compound & system & method & remark & result \\
\hline
a-SiO2 with 4.1 surface OH sites per nm² & band of the O-H stretch of OH bonded to Si (2 modes per cell) at the reacting site before the step O-H* + Si2Cl6 → O-Si(SiCl3)Cl2* + HCl (SiCl3 = trichlorosilyl), in-plane cell area of 1.5 nm² & r²SCAN+rVV10 & such values missed their lab check in r2SCAN+rVV10; one small patch, and a learned potential made the glass & harmonic wavenumber (intensity-weighted mean) 3842 cm-1; anharmonic wavenumber (Morse estimate) 3657 cm-1; harmonic wavenumber with D in place of H 2798 cm-1 \\
pristine Cu(111) & band of the N-H stretch of NH bonded to C and two Cu (one mode per cell) at the reacting site after the step aniline → NHPh* + H* (aniline dissociates at a bond to H), in-plane cell area of 0.9 nm² & rev-vdW-DF2 & such values missed their lab check in r2SCAN+rVV10; the product may have lower forms & harmonic wavenumber 3353 cm-1 \\